First-principles data

We ran transition-state theory on r²SCAN+rVV10 on the reaction [C7H8N]* + Ru(tmm)(CO)3 → [C7H8N]Ru(tmm)(CO)2* + CO (Ru(tmm)(CO)3 = tricarbonyl(trimethylenemethane)ruthenium) at a full inhibitor layer of p-toluidine (bound by toluidine → C7H8N* + ½ H2; 5.6 per nm²), less one molecule per cell, on clean TiN(100) surface (1.78 nm² cell, gas at 10 Pa) (remark: not checked against measurements; from a constrained structure, not a true saddle; its electronic state is in doubt; with estimated vibrations) and found that its log10 of the prefactor of the reaction from the adsorbed state in s⁻¹ (250 °C) is 11.3 and its log10 of the rate constant of the reaction from the adsorbed state in s⁻¹ (250 °C) is -77.0. When the reaction C2H5S* + H2 → C2H6S + H* at a full inhibitor layer of diethyl sulfide (bound by Et2S → C2H5S* + C2H5*; 2.7 per nm²) on bare W(110) surface (1.48 nm² cell, gas at 10 Pa) is calculated with transition-state theory on r²SCAN+rVV10 (remark: this method missed its lab check on layers' densities and losses; the products lie above the transition state; the reference surface relaxed to a lower form; the saddle covers only an earlier part of the step), the log10 of the prefactor of the reaction from the adsorbed state in s⁻¹ (250 °C) is 9.2. When the reaction Co(CO)3(NO) → Co(CO)2(NO)* + CO* at a full inhibitor layer of butanethiol (bound by BuSH → C4H9S* + ½ H2; 6.1 per nm²) on bare Cu(111) surface (1.48 nm² cell, gas at 10 Pa) is calculated with transition-state theory on r²SCAN+rVV10 (remark: not checked against measurements; from a constrained structure, not a true saddle; the inhibitors move aside, over an unknown barrier; with estimated vibrations), the log10 of the prefactor of the reaction from the adsorbed state in s⁻¹ (250 °C) is 12.5 and the log10 of the rate constant of the reaction from the adsorbed state in s⁻¹ (250 °C) is -21.4. When the reaction Ru(tmm)(CO)3 → Ru(CO)3* + tmm* (Ru(tmm)(CO)3 = tricarbonyl(trimethylenemethane)ruthenium) on Ru(0001), with a full layer of H in fcc hollows (1.01 nm² cell, gas at 10 Pa) is calculated with transition-state theory on r²SCAN+rVV10 (remark: this method missed its lab check on sticking probabilities; another reaction may be faster; the saddle may be that of another motion; with estimated vibrations), the log10 of the prefactor of the reaction from the adsorbed state in s⁻¹ (250 °C) is 11.8 and the log10 of the rate constant of the reaction from the adsorbed state in s⁻¹ (250 °C) is -3.3. When the reaction Ru(C6H6)(chd·H)* + H2 → Ru(chd·H)(H2)* + C6H6 (with the co-reactant's H-H bond parted) on amorphous HfO₂ with 6.7 OH per nm² after the reaction O-H* + Ru(C₆H₆)(chd) → O-Ru(C₆H₆)(chd·H)* (1.19 nm² cell, gas at 10 Pa) is calculated with transition-state theory on r²SCAN+rVV10 (remark: not checked against measurements; a lower path may exist; a structure isn't fully relaxed; one patch of a glass that a learned potential made; the saddle may be that of another motion; with estimated vibrations), the log10 of the prefactor of the reaction from the adsorbed state in s⁻¹ (250 °C) is 11.1 and the log10 of the rate constant of the reaction from the adsorbed state in s⁻¹ (250 °C) is -2.7. When the reaction [C6H5N]H* + Mo(MeCp)(CO)2(NO) → [C6H5N]Mo(CO)2(NO)* + MeCpH (Mo(MeCp)(CO)2(NO) = dicarbonyl(methylcyclopentadienyl)(nitrosyl)molybdenum) at a full inhibitor layer of aniline (bound by aniline → C6H6N* + ½ H2; 2.6 per nm²) on bare Mo(110) surface (1.54 nm² cell, gas at 10 Pa) is calculated with transition-state theory on r²SCAN+rVV10 (remark: not checked against measurements; an upper limit; from a constrained structure, not a true saddle; the true top may be higher; with estimated vibrations), the log10 of the prefactor of the reaction from the adsorbed state in s⁻¹ (250 °C) is 9.6 and the log10 of the rate constant of the reaction from the adsorbed state in s⁻¹ (250 °C) is -16.8. We ran transition-state theory on r²SCAN+rVV10 on the reaction F* + Hf(MeCp)2Me(OMe) → OMe* + Hf(MeCp)2MeF (Hf(MeCp)2Me(OMe) = methoxo(methyl)bis(methylcyclopentadienyl)hafnium) on amorphous Si₃N₄ with 4.3 × 10¹⁴ F/cm² and 4.3 × 10¹⁴ NH/cm² (1.16 nm² cell, gas at 10 Pa) (remark: this method missed its lab check on sticking probabilities; a higher saddle may lie on the way; its edge-sharing tetrahedra may be unusually reactive; one patch of a glass that a learned potential made; the slab has a lower form) and found that its log10 of the prefactor of the reaction from the adsorbed state in s⁻¹ (250 °C) is 10.3 and its log10 of the rate constant of the reaction from the adsorbed state in s⁻¹ (250 °C) is -0.4. When the reaction O-[C5H10F3Si]* + Ru(EtCp)2 → O-Ru(EtCp)* + [C5H10F3Si]EtCp (Ru(EtCp)2 = bis(ethylcyclopentadienyl)ruthenium) at a full inhibitor layer of (dimethylamino)dimethyl(3,3,3-trifluoropropyl)silane (bound by SiMe2(C2H4CF3)(NMe2) + H* → SiC5H10F3* + C2H7N; 2.1 per nm²), less one molecule per cell, on amorphous SiO₂ with 4.1 OH/nm² (1.45 nm² cell, gas at 10 Pa) is calculated with transition-state theory on r²SCAN+rVV10 (remark: not checked against measurements; a higher saddle may lie on the way; an unconfirmed saddle; one patch of a glass that a learned potential made; the slab has a lower form; with estimated vibrations), the log10 of the prefactor of the reaction from the adsorbed state in s⁻¹ (250 °C) is 11.1 and the log10 of the rate constant of the reaction from the adsorbed state in s⁻¹ (250 °C) is -26.3. When the reaction Ru(CO)3(chd·H)* + H2 → RuH(CO)3(chd·H)* + H* (with that H on an atom that held the fragment) on amorphous TiO2 with 4.1 OH per nm², carrying the product of O-H* + Ru(chd)(CO)3 → O-Ru(CO)3(chd·H)* (1.46 nm² cell, gas at 10 Pa) is calculated with transition-state theory on r²SCAN+rVV10 (remark: not checked against measurements; one patch of a glass that a learned potential made; the saddle may be that of another motion; with estimated vibrations), the log10 of the prefactor of the reaction from the adsorbed state in s⁻¹ (250 °C) is 12.2 and the log10 of the rate constant of the reaction from the adsorbed state in s⁻¹ (250 °C) is -0.5.